First-principles data

With PET-OMAD-S (machine-learned potential), we obtain for trigonal Ti2NbAl3 (space group P-3m1, No. 164) a shear modulus (Hill average) of 56.44 GPa, a Young's modulus (Hill average) of 145.5 GPa, an elastic constant C11 of 197.7 GPa, an elastic constant C12 of 109.5 GPa, an elastic constant C13 of 30.19 GPa and an elastic constant C33 of 299.2 GPa.

Calculations on SrPtAgGe2 (space group I-4m2) with DFT-r2SCAN yield a bulk modulus of 84 GPa.

Calculations on rhombohedral Ga3AlPAs3 (space group R3m, No. 160) (P = 6 GPa) with DFT-PBEsol (remark: without LO-TO splitting) yield a highest zone-center phonon frequency of 407 cm-1.

Calculations on Sc6As2PSe3 (space group C2/m) with DFT-r2SCAN yield a volume of 20.1 Å³/atom.

With PET-OMat-S+D3(BJ) (machine-learned potential), we obtain for monoclinic SnPtS3Se (space group Pm, No. 6) a volume of 20.6 Å³/atom.

Calculations on rhombohedral YGaH6 (space group R-3m, No. 166) with PET-MAD-S 1.6 (machine-learned potential) yield a bulk modulus of 52 GPa.

With DFT-PBEsol, we obtain for tetragonal HfRuCoP2 (space group I-4m2, No. 119) a lowest optical phonon at the zone centre (negative if imaginary) of 95.03 cm⁻¹, a resistivity from phonons at 300 K (in the basal plane) of 46.18 μΩ cm, a resistivity from phonons at 300 K (along c) of 19.54 μΩ cm, an electron-phonon coupling constant λ of 0.572 and an electrons' mean free path at 300 K of 4.162 nm.

With DFT-PBEsol, we obtain for tetragonal AgCu2Ti (space group I-4m2, No. 119) a phonon-limited resistivity at 300 K of 33.5 μΩ cm.